Computed values

Q: What does PET-OMAD-S (machine-learned potential) give for VB3 [R-3m]?
A: The volume is 8.3 Å³/atom.

Q: What does SevenNet-0 (machine-learned potential) give for TiMg6O8 [No. 225] (ε_[001] = -0.75%, uniaxial)?
A: The volume is 10.3 Å³/atom.